DFT results

formula & case & method & remark & result \\
\hline
Ge(100)-(2×1) bearing one H and one SH per dimer, with the SH groups lined up along one side of the row & etch step (*Ge)2(*GeH)Ge(SH) + H2O(g) → (*Ge)2Ge(OH)(SH) + *GeH2 (H2O breaking the Ge-Ge dimer bond), Ge site with initial Ge–S 2.26 Å and Ge–Ge 2.45/2.46/2.50 Å, 1.28 nm² cell & transition-state theory on rev-vdW-DF2//r²SCAN+rVV10 & r2SCAN+rVV10 missed its lab check on barriers & log10 of the pseudo-first-order rate constant in s⁻¹ per free site, from the gas at 1 Torr and 25 °C -11.8; log10 of the pseudo-first-order rate constant in s⁻¹ per free site, from the gas at 1 Torr and 250 °C -5.9; log10 of the pseudo-first-order rate constant in s⁻¹ per free site, from the gas at 1 Torr and 600 °C -2.7; base-10 logarithm of the forward rate constant in s⁻¹ at 25 °C, with the adsorbed state as the initial state -7.1; base-10 logarithm of the forward rate constant in s⁻¹ at 250 °C, with the adsorbed state as the initial state 0.9; base-10 logarithm of the forward rate constant in s⁻¹ at 600 °C, with the adsorbed state as the initial state 5.2 \\
α-cristobalite SiO2(101) with 4.9 single silanols per nm² & reaction O-H* + SiH3Me → O-SiH2Me* + H2 (first ligand exchange), 1.63 nm² cell & transition-state theory on RPBE//r²SCAN+rVV10 & r2SCAN+rVV10 missed its lab check on barriers & log_10 r for barrier crossing from the gas phase (r in s⁻¹ per unoccupied site, p = 1 Torr, T = 100 °C) -22.1; log_10 r for barrier crossing from the gas phase (r in s⁻¹ per unoccupied site, p = 1 Torr, T = 200 °C) -17.1; log_10 r for barrier crossing from the gas phase (r in s⁻¹ per unoccupied site, p = 1 Torr, T = 300 °C) -13.9; log_10 r for barrier crossing from the gas phase (r in s⁻¹ per unoccupied site, p = 1 Torr, T = 400 °C) -11.6 \\
F/Si(100)-(2×1) with F-Si-Si-F dimers & etch step F2(g) → F (on a further Si) + F (on the site's neighbour Si and the site's own Si), with the surface's Si-Si (the named bond) parted (the first reaction of F2 near the Si-Si back bond of (*Si)2(*SiF)SiF; biaxially strained by -2%), in-plane cell area of 1.14 nm² & transition-state theory on rev-vdW-DF2//r²SCAN+rVV10 & r2SCAN+rVV10 missed its lab check on barriers; another bond may react more easily & common logarithm of the rate in s⁻¹ per empty site for crossing the barrier from the gas at 1 Torr and 600 °C 4.6 \\
Si$_{0.5}$Ge$_{0.5}$(100)-(2×1) slab whose dimer atoms each carry one H & reaction Si-H* + AlCl3 → Si-AlCl2* + HCl (ligand exchange on a hydrogen-ended surface), surface supercell of 1.22 nm² & transition-state theory on RPBE//r²SCAN+rVV10 & not checked against measurements; one random arrangement of the alloy & lg(r/s⁻¹) per free surface site, gas → TS, 1 Torr, 100 °C -18.0; lg(r/s⁻¹) per free surface site, gas → TS, 1 Torr, 200 °C -13.8; lg(r/s⁻¹) per free surface site, gas → TS, 1 Torr, 300 °C -11.0; lg(r/s⁻¹) per free surface site, gas → TS, 1 Torr, 400 °C -9.0 \\
β-Si$_3$N$_4$(0001) with NH$_2$ and NH coverages of 6.0 and 6.0 nm⁻² & etch step (*N)2(*NH)Si(CH3) + HCl(g) → (*N)2(*NH)SiCl + CH4(g) (HCl replacing CH3), in-plane cell area of 1.50 nm² & transition-state theory on rev-vdW-DF2//r²SCAN+rVV10 & r2SCAN+rVV10 missed its lab check on barriers; a higher saddle may lie on the way; the saddle may be that of another motion & common logarithm of the rate in s⁻¹ per empty site for crossing the barrier from the gas at 1 Torr and 250 °C -6.3; common logarithm of the rate in s⁻¹ per empty site for crossing the barrier from the gas at 1 Torr and 600 °C -2.2 \\
clean GaSb(110) & reaction As(CH3)3(g) → As(CH3)2* + CH3* (dissociative adsorption; As(CH3)2 goes to the Sb atom and CH3 to the Ga atom) at two bonded surface atoms (bare Ga and bare Sb), 1.58 nm² cell & transition-state theory on RPBE//r²SCAN+rVV10 & r2SCAN+rVV10 missed its lab check on barriers; a lower path may exist; one fragment hasn't reached its own site & lg(r/s⁻¹) per free surface site, gas → TS, 1 Torr, 400 °C -14.7; lg(r/s⁻¹) per free surface site, gas → TS, 1 Torr, 550 °C -11.8; lg(r/s⁻¹) per free surface site, gas → TS, 1 Torr, 700 °C -9.7 \\
hydroxylated (0001) surface of α-Al$_2$O$_3$ with a bridging OH density of 15.3 nm⁻² & reaction Co(CO)3(NO) → Co(CO)2(NO)* + CO (neutral ligand's displacement), surface supercell of 1.37 nm² & transition-state theory on HSE06-D3(BJ)//r²SCAN+rVV10 & not checked against measurements; its electronic state is in doubt & lg(r/s⁻¹) per free surface site, gas → TS, 1 Torr, 100 °C -8.7; lg(r/s⁻¹) per free surface site, gas → TS, 1 Torr, 200 °C -6.5; lg(r/s⁻¹) per free surface site, gas → TS, 1 Torr, 300 °C -5.0; lg(r/s⁻¹) per free surface site, gas → TS, 1 Torr, 400 °C -4.0; base-10 logarithm of the rate constant (s⁻¹) at 100 °C, with the adsorbed state as the initial state -3.5; base-10 logarithm of the rate constant (s⁻¹) at 200 °C, with the adsorbed state as the initial state 0.1 \\
diamond(100)-(2×1), with one H on each dimer atom & etch step (*C)2(*CH)CH + HF(g) → (*C)(*CH)CHF + *CH (HF breaking the C-C back bond), in-plane cell area of 1.01 nm² & transition-state theory on HSE06-D3(BJ)//r²SCAN+rVV10 & r2SCAN+rVV10 missed its lab check on barriers & common logarithm of the rate in s⁻¹ per empty site for crossing the barrier from the gas at 1 Torr and 25 °C -75.3; common logarithm of the rate in s⁻¹ per empty site for crossing the barrier from the gas at 1 Torr and 250 °C -41.8; common logarithm of the rate in s⁻¹ per empty site for crossing the barrier from the gas at 1 Torr and 600 °C -23.9; log10 of the forward rate constant (s⁻¹) at 25 °C, starting from the adsorbed reactant -69.0 \\
otherwise H-covered Ge(001)-2×1 & reaction SiHCl3(g) → SiHCl2* + Cl* (dissociative adsorption; SiHCl2 goes to the Ge atom and Cl to the B atom) at the two atoms of one dimer (bare Ge and bare B), 2.56 nm² cell & transition-state theory on HSE06-D3(BJ)//r²SCAN+rVV10 with a ωB97M-V cluster correction & r2SCAN+rVV10 missed its lab check on barriers & lg(r/s⁻¹) per free surface site, gas → TS, 1 Torr, 300 °C -0.7; lg(r/s⁻¹) per free surface site, gas → TS, 1 Torr, 400 °C -0.5; lg(r/s⁻¹) per free surface site, gas → TS, 1 Torr, 500 °C -0.3; base-10 logarithm of the rate constant (s⁻¹) at 300 °C, with the adsorbed state as the initial state 6.2; base-10 logarithm of the rate constant (s⁻¹) at 400 °C, with the adsorbed state as the initial state 7.0; base-10 logarithm of the rate constant (s⁻¹) at 500 °C, with the adsorbed state as the initial state 7.6 \\
unpassivated monoclinic WO$_3$(001) surface & reaction TiCl4 → TiCl3* + Cl* (dissociative adsorption), surface supercell of 1.08 nm² & transition-state theory on rev-vdW-DF2//r²SCAN+rVV10 & r2SCAN+rVV10 missed its lab check on barriers & lg(r/s⁻¹) per free surface site, gas → TS, 1 Torr, 200 °C 4.0; lg(r/s⁻¹) per free surface site, gas → TS, 1 Torr, 300 °C 3.3; lg(r/s⁻¹) per free surface site, gas → TS, 1 Torr, 400 °C 2.9; base-10 logarithm of the rate constant (s⁻¹) at 100 °C, with the adsorbed state as the initial state 7.0; base-10 logarithm of the rate constant (s⁻¹) at 200 °C, with the adsorbed state as the initial state 8.2; base-10 logarithm of the rate constant (s⁻¹) at 300 °C, with the adsorbed state as the initial state 9.0 \\
bare rutile TiO2(110) & ligand transfer O* + COCl2 → O-COCl* + Cl*, which hands Cl to a top Ti atom (originally bonded to 5 O), 1.15 nm² cell & transition-state theory on ωB97M-V//r²SCAN+rVV10 & not checked against measurements; sensitive to the slab's thickness & log10 of the pseudo-first-order rate constant in s⁻¹ per free site, from the gas at 1 Torr and 150 °C 2.0; log10 of the pseudo-first-order rate constant in s⁻¹ per free site, from the gas at 1 Torr and 250 °C 1.7; log10 of the pseudo-first-order rate constant in s⁻¹ per free site, from the gas at 1 Torr and 350 °C 1.5; base-10 logarithm of the forward rate constant in s⁻¹ at 150 °C, with the adsorbed state as the initial state 3.6; base-10 logarithm of the forward rate constant in s⁻¹ at 250 °C, with the adsorbed state as the initial state 5.2; base-10 logarithm of the forward rate constant in s⁻¹ at 350 °C, with the adsorbed state as the initial state 6.3 \\
H:In$_{0.5}$Ga$_{0.5}$P(001)-2×2 & reaction SiH4(g) + H* → SiH3* + H2(g) (exchange with a surface group; the molecule's H atom bonds to the surface group's H atom, and the rest of the molecule stays on the surface) at a surface P atom, one H atom per surface dimer, 1.28 nm² supercell & transition-state theory on r²SCAN+rVV10 & not checked against measurements; one random arrangement of the alloy & lg(r/s⁻¹) per free surface site, gas → TS, 1 Torr, 400 °C -4.2; lg(r/s⁻¹) per free surface site, gas → TS, 1 Torr, 550 °C -2.7; lg(r/s⁻¹) per free surface site, gas → TS, 1 Torr, 700 °C -1.7; base-10 logarithm of the rate constant (s⁻¹) at 400 °C, with the adsorbed state as the initial state 2.8; base-10 logarithm of the rate constant (s⁻¹) at 550 °C, with the adsorbed state as the initial state 4.5 \\